Simulation summary

With Stillinger-Weber (force field), we obtain for Cd2HgZnTe2SeS (#25) a shear sound speed (polycrystalline) of 1.950 km/s and an elastic Debye temperature θD of 212.5 K.

With r2SCAN+rVV10, we obtain for Mg3Sn2ZnO6 (Pm) a shear sound speed (polycrystalline) of 3.164 km/s and an elastic Debye temperature θD of 451.9 K.

With DFT-PBEsol, we obtain for Rb5Na3S4 (Pm) a shear sound speed (polycrystalline) of 1.822 km/s and an elastic Debye temperature θD of 195.3 K.

Calculations on Al6NP5 (#25) with DFT-PBEsol yield a shear sound speed (polycrystalline) of 4.475 km/s and an elastic Debye temperature θD of 561.8 K.